Simulation summary

## BaCO$_3$ in #160, (0001) plane strained biaxially by +1%
GGA-PBEsol results
ΔE vs. the undeformed cell: 0.880 meV per atom
average in-plane stress (σ$_{xx}$ + σ$_{yy}$)/2 (tensile > 0): 0.974 GPa

## Na$_2$Pb$_2$S$_3$ in #12, uniaxially strained by +1.5% along [001]
PET-OMAD-S (machine-learned potential) results
ΔE vs. the undeformed cell: 0.522 meV per atom
σ (uniaxial, tension positive): 0.411 GPa

## monoclinic ZnWO$_4$, uniaxially strained by +1% along [010]
MACE-MPA-0+D3(BJ) (machine-learned potential) results
ΔE vs. the undeformed cell: 0.474 meV per atom
σ (uniaxial, tension positive): 1.315 GPa

## RbNbSe$_3$ in #36, (001) plane strained biaxially by +2%
r²SCAN results
ΔE vs. the undeformed cell: 2.762 meV per atom
average in-plane stress (σ$_{xx}$ + σ$_{yy}$)/2 (tensile > 0): 0.695 GPa

## tetragonal LuSb₂O₄Cl in #123, (100) biaxial strain, ε∥ = +2.4%, ε⊥ = 0
MS0 results
ΔE vs. the undeformed cell: 6.299 meV per atom
average in-plane stress (σ$_{xx}$ + σ$_{yy}$)/2 (tensile > 0): 3.161 GPa

## BaSeSO$_6$ in #146, (0001) plane strained biaxially by +0.8%
r²SCAN+D3(BJ) results
ΔE vs. the undeformed cell: 0.476 meV per atom
average in-plane stress (σ$_{xx}$ + σ$_{yy}$)/2 (tensile > 0): 0.298 GPa

## HgZn$_3$Se$_2$Te$_2$ in #160, uniaxially strained by -1% along [1-100]
GGA-PBEsol results
ΔE vs. the undeformed cell: 0.396 meV per atom
σ (uniaxial, tension positive): -0.510 GPa

## 2H-WSe2 in P63/mmc, +6.75% shear strain between [1-100] and [11-20]
SevenNet-l3i5+D3(BJ) (machine-learned potential) results
ΔE vs. the undeformed cell: 11.87 meV per atom
shear stress component: 2.814 GPa

## KLa2NbO6 in C2/m, -2% biaxial strain in the (001) plane
r²SCAN results
ΔE vs. the undeformed cell: 8.334 meV per atom
average in-plane stress (σ$_{xx}$ + σ$_{yy}$)/2 (tensile > 0): -4.344 GPa

## Mg2CdO3 in P-3m1, +1.6% biaxial strain in the (10-10) plane
PET-MAD-S 1.6 (machine-learned potential) results
ΔE vs. the undeformed cell: 5.100 meV per atom
average in-plane stress (σ$_{xx}$ + σ$_{yy}$)/2 (tensile > 0): 4.749 GPa

## InGaSSe in P3m1, +1.5% biaxial strain in the (0001) plane, other dimensions held
PET-OMAD-S+D3(BJ) (machine-learned potential) results
ΔE vs. the undeformed cell: 3.736 meV per atom
average in-plane stress (σ$_{xx}$ + σ$_{yy}$)/2 (tensile > 0): 1.652 GPa

## V$_{10}$InGa in #12, (100) plane strained biaxially by +1%
PET-OMAD-S (machine-learned potential) results
ΔE vs. the undeformed cell: 1.946 meV per atom
average in-plane stress (σ$_{xx}$ + σ$_{yy}$)/2 (tensile > 0): 2.320 GPa

## LiLuC$_2$O$_6$ in #148, uniaxially strained by +1.6% along [0001]
r²SCAN+D4 results
ΔE vs. the undeformed cell: 0.716 meV per atom
σ (uniaxial, tension positive): 1.379 GPa

## Ac$_2$Lu$_2$Te$_5$S in #8, (010) plane strained biaxially by -0.8%
PET-MAD-S 1.6 (machine-learned potential) results
ΔE vs. the undeformed cell: 1.376 meV per atom
average in-plane stress (σ$_{xx}$ + σ$_{yy}$)/2 (tensile > 0): -0.826 GPa

## AuCu I, under uniaxial strain of -2.4% in the [001] direction, other dimensions fixed
HSE results
remark: doubtful: the k-mesh, or the interpolation on it, may be too coarse
ΔE vs. the undeformed cell: 5.107 meV per atom
σ (uniaxial, tension positive): -4.068 GPa

## NbCrN in #129, uniaxially strained by +1% along [001]
MACE-MPA-0 (machine-learned potential) results
ΔE vs. the undeformed cell: 0.658 meV per atom
σ (uniaxial, tension positive): 2.017 GPa

## SiC in #44, (010) plane strained biaxially by +0.75%
GGA-PBEsol results
ΔE vs. the undeformed cell: 1.643 meV per atom
average in-plane stress (σ$_{xx}$ + σ$_{yy}$)/2 (tensile > 0): 3.451 GPa

## Sc3InN4 in Cmmm, +1.5% biaxial strain in the (001) plane
GGA-PBEsol results
ΔE vs. the undeformed cell: 6.962 meV per atom
average in-plane stress (σ$_{xx}$ + σ$_{yy}$)/2 (tensile > 0): 6.414 GPa

## delafossite ScCuO$_2$ in #166, (11-20) plane strained biaxially by +0.5%
rigid-ion Morse (force field) results
ΔE vs. the undeformed cell: 0.790 meV per atom
average in-plane stress (σ$_{xx}$ + σ$_{yy}$)/2 (tensile > 0): 1.967 GPa

## KAgO$_2$ in #15, (001) plane strained biaxially by +1.5%
r²SCAN results
ΔE vs. the undeformed cell: 1.364 meV per atom
average in-plane stress (σ$_{xx}$ + σ$_{yy}$)/2 (tensile > 0): 0.710 GPa

## In$_3$GaSe$_3$S in #160, [1-100]–[0001] shear strain: +3%
rev-vdW-DF2 results
ΔE vs. the undeformed cell: 0.642 meV per atom
shear stress component: 0.236 GPa

## Nb$_4$Mo in #87, (001) plane strained biaxially by +1%, remaining dimensions unchanged
PET-OMAD-S (machine-learned potential) results
ΔE vs. the undeformed cell: 3.926 meV per atom
average in-plane stress (σ$_{xx}$ + σ$_{yy}$)/2 (tensile > 0): 3.615 GPa

## RbMgH$_2$F in #123, uniaxially strained by +2.25% along [110]
PET-OMAD-S (machine-learned potential) results
ΔE vs. the undeformed cell: 1.650 meV per atom
σ (uniaxial, tension positive): 1.690 GPa

## Ba$_4$SiGeS$_4$Se$_4$ in #6, under uniaxial strain of +1.5% in the [010] direction, other dimensions fixed
r²SCAN results
ΔE vs. the undeformed cell: 1.206 meV per atom
σ (uniaxial, tension positive): 0.852 GPa

## Ga2Te5 in I4/m, -1.2% uniaxial strain along [001]
PET-OMAD-S (machine-learned potential) results
ΔE vs. the undeformed cell: 0.847 meV per atom
σ (uniaxial, tension positive): -0.750 GPa

## CrMo$_3$Ru$_2$ in #166, (11-20) plane strained biaxially by +2.4%
MACE-MPA-0 (machine-learned potential) results
ΔE vs. the undeformed cell: 18.80 meV per atom
average in-plane stress (σ$_{xx}$ + σ$_{yy}$)/2 (tensile > 0): 8.365 GPa

## TiNi$_2$ in #227, uniaxially strained by -0.8% along [001]
EAM (force field) results
ΔE vs. the undeformed cell: 0.388 meV per atom
σ (uniaxial, tension positive): -1.218 GPa

## HfZr$_4$S$_3$Se$_7$ in #156, uniaxially strained by +2% along [11-20]
CHGNet 0.3.0+D3(BJ) (machine-learned potential) results
ΔE vs. the undeformed cell: 1.115 meV per atom
σ (uniaxial, tension positive): 0.760 GPa

## Ga$_4$AlP$_2$As$_3$ in #160, (0001) plane strained biaxially by +3%
GGA-PBEsol results
ΔE vs. the undeformed cell: 19.75 meV per atom
average in-plane stress (σ$_{xx}$ + σ$_{yy}$)/2 (tensile > 0): 4.626 GPa

## KGeO$_6$I in #149, under uniaxial strain of +2.4% in the [1-100] direction, other dimensions fixed
r²SCAN results
ΔE vs. the undeformed cell: 5.229 meV per atom
σ (uniaxial, tension positive): 4.688 GPa

## Ga3AlNAs3 in Pm, +1% biaxial strain in the (001) plane, other dimensions held
GFN1-xTB (tight binding) results
ΔE vs. the undeformed cell: 1.912 meV per atom
average in-plane stress (σ$_{xx}$ + σ$_{yy}$)/2 (tensile > 0): 1.461 GPa

## Sc$_3$In$_3$Ga$_2$N$_8$ in #10, (010) plane strained biaxially by -2.4%
PET-OMat-S+D3(BJ) (machine-learned potential) results
ΔE vs. the undeformed cell: 16.05 meV per atom
average in-plane stress (σ$_{xx}$ + σ$_{yy}$)/2 (tensile > 0): -9.642 GPa